First-principles data

harmonic transition-state theory on r2SCAN+rVV10//rev-vdW-DF2 run on the reaction Me-amd* + O* → CH3NC(CH3)NCH2* + OH* on Ru(10-11), Me-amd: N,N'-dimethylacetamidinate (remark: the same calculation in rev-vdW-DF2 missed its lab check on barriers) finished: log10 of the forward reaction rate per site in s⁻¹ at unit coverages and 200 °C = -1.6, log10 of the forward reaction rate per site in s⁻¹ at unit coverages and 300 °C = 1.0, log10 of the forward reaction rate per site in s⁻¹ at unit coverages and 400 °C = 2.8, lg(k_rev/s⁻¹) at 300 °C, site-normalised, unit coverages = 1.4
harmonic transition-state theory on optB88-vdW//rev-vdW-DF2 run on surface reaction HF_ads + O_ads → OH_ads + F_ads on Mo(110) (remark: the same calculation in rev-vdW-DF2 missed its lab check on barriers) finished: log10 of the forward reaction rate per site in s⁻¹ at unit coverages and 200 °C = 12.5, log10 of the forward reaction rate per site in s⁻¹ at unit coverages and 300 °C = 12.3, log10 of the forward reaction rate per site in s⁻¹ at unit coverages and 400 °C = 12.2, lg(k_rev/s⁻¹) at 300 °C, site-normalised, unit coverages = 8.6